DFT results

NbSeSBr2 in Cm; rev-vdW-DF2 (remark: doubtful: it includes the strain energy of another functional's geometry); formation energy: -1.00 eV/atom
Co3 Fe1 in Pm-3m, #221; PET-OMat-S (machine-learned potential); formation energy: 0.01 eV/atom
alpha-germanium monosulfide, freestanding sheet, 1 layer; rev-vdW-DF2; formation energy: -0.27 eV/atom
Al1 As5 Ga4 in Cm, #8; PBE; formation energy: -0.37 eV/atom
Al1 Ga1 La2 O6 in R-3, #148; PBE+D3(BJ) (remark: doubtful: it includes the strain energy of another functional's geometry); formation energy: -3.02 eV/atom
O2 Pb1 Sn1 in I-4m2, #119, freestanding sheet, 1 layer; vdW-DF2 (remark: doubtful: it includes the strain energy of another functional's geometry); formation energy: -1.27 eV/atom
Mg2 O8 Si1 Sn1 Zn2 in Imm2, #44; PBEsol; formation energy: -2.14 eV/atom
MgSnO2 in P21/m; PBE; formation energy: -1.83 eV/atom
B1 In1 P2 in P3m1, #156; PBE (remark: doubtful: it includes the strain energy of another functional's geometry); formation energy: 0.15 eV/atom
BN (boron nitride) in F-43m, #216; LDA; formation energy: -1.56 eV/atom; vs experiment: formation enthalpy -266.8 kJ/mol (cubic (c-BN), 298 K, fluorine combustion calorimetry)
Se4 Sn1 Zr1 in P2/m, #10; PBE+D3(BJ); formation energy: -0.80 eV/atom
As1 In6 P4 Sb1 in C2, #5; PBEsol (remark: doubtful: it includes the strain energy of another functional's geometry); formation energy: -0.16 eV/atom
As2 Cd1 P2 Sn2 Zn1 in P1, #1; r2SCAN; formation energy: -0.22 eV/atom
Bi1 Ge1 Sb1 Se4 in R3m, #160, freestanding sheet, 1 layer; PET-OMAD-S (machine-learned potential) (remark: doubtful: it includes the strain energy of another functional's geometry); formation energy: -0.26 eV/atom
LiTa2S4 in P-3m1, sheet, 1 layer; PBE+D3(BJ); formation energy: -1.31 eV/atom
Fe1 Ni4 in C2/m, #12; PBE; formation energy: -0.03 eV/atom
ZrSn3S8 in C2/m; SevenNet-l3i5+D3(BJ) (machine-learned potential); formation energy: -0.80 eV/atom
O5 S1 Y4 in P21212, #18; MACE-MPA-0 (machine-learned potential); formation energy: -3.30 eV/atom
Al3 Co2 Rh1 in P-3m1, #164; PBE; formation energy: -0.74 eV/atom
Se1 Te1 W1 in P63mc, #186, freestanding sheet, 1 layer; r2SCAN (remark: doubtful: it includes the strain energy of another functional's geometry); formation energy: -0.30 eV/atom
stephanite (Ag5SbS4); PBEsol; formation energy: -0.11 eV/atom
S6 Ta1 W2, freestanding sheet; PET-MAD-S 1.6 (machine-learned potential); formation energy: -1.03 eV/atom
As2 In3 P1 in Imm2, #44; PET-OMat-S (machine-learned potential); formation energy: -0.23 eV/atom
Br1 N1 Sn2 in Pmn21, #31, freestanding sheet, 1 layer; PBE+D3(BJ); formation energy: -0.23 eV/atom
In2Ga3As5 in C2; PBE+D3(BJ) (remark: doubtful: it includes the strain energy of another functional's geometry); formation energy: -0.25 eV/atom
B8 Nb1 Ta4 Ti2 V1 in C2/m, #12; PET-OMat-S (machine-learned potential); formation energy: -0.56 eV/atom
O4 Ru1 W1 in Cmmm, #65; MS2; formation energy: -1.55 eV/atom
Cr1 Fe1 Te2 in Imm2, #44; PET-OMat-S (machine-learned potential); formation energy: 0.02 eV/atom
Fe1 Ge4 Mn1 in I422, #97; MACE-MPA-0 (machine-learned potential); formation energy: -0.04 eV/atom
Cl4 Pb1 Sn1 in Pmn21, #31; PET-OMat-S (machine-learned potential); formation energy: -1.27 eV/atom
Mo1 O6 W1 in Pmc21, #26, freestanding sheet, 1 layer; rev-vdW-DF2; formation energy: -2.12 eV/atom
Cd2 Te3 Zn1 in Pm, #6; PBEsol; formation energy: -0.37 eV/atom